Simulation summary

Molybdenum on the gallium site in beta-gallium oxide (C2/m, monoclinic) (charge 0, spin 3/2, on the Ga site with 6 O at a mean 2.00 Å, about Cs symmetry, nucleus: Ga with 6 O at 1.93 to 2.09 Å, 3.12 Å from the atom with the most spin, mean of 2 alike) was studied in HSE06 (remark: the isotropic part lacks core polarization), where its principal ⁶⁹Ga hyperfine value (smallest in size) equals 33.4 MHz, its principal ⁶⁹Ga hyperfine value (middle in size) equals 33.5 MHz and its principal ⁶⁹Ga hyperfine value (largest in size) equals 35.8 MHz.
Within HSE06, Li on Ga's site next to P on N's site in wurtzite GaN (P63mc) (charge -1, spin 1/2, about C3v symmetry, nucleus: Ga with 3 N at 1.93 to 1.95 Å and 1 P at 2.24 Å, 2.24 Å from the atom with the most spin, mean of 3 alike) (remark: the isotropic part lacks core polarization) is found to have a principal ⁶⁹Ga hyperfine value (smallest in size) of -11.3 MHz, a principal ⁶⁹Ga hyperfine value (middle in size) of -26.6 MHz and a principal ⁶⁹Ga hyperfine value (largest in size) of -27.0 MHz.